Simulation summary

Within r2SCAN+rVV10, one Cl2 molecule in amorphous silicon oxycarbide with 9% C and no H (modelled as Si42C10O64) (at one cell's bottleneck, in a ring of 7 Si and 7 O atoms, centred 2.24 Å from the nearest atom of the undisturbed glass, closest contact Cl to O 2.63 Å) (remark: not checked against measurements; the glass is a bond-switching model; for the intact gas, which may also react with the glass) is found to have a permeation barrier (highest point on the lowest-barrier path through the glass, relative to the free gas) of 1.81 eV, an activation energy for diffusion, from the most stable site to the top of the easiest path through the glass of 2.47 eV and a ΔE_ZPE for the barrier to permeation of 0.05 eV.